Computed values

Cd4SeTe3 (Pm), neutral Cd-on-Te antisite (site 3 of 6), 32-atom cell, from the pure elements; DFT-r2SCAN; energy of formation 3.2 eV
Ta8Nb (I4/mmm, tetragonal), neutral Nb_Ta defect (next to 8 Ta), 27-atom cell, Nb-rich; DFT-r2SCAN; energy of formation 0.0 eV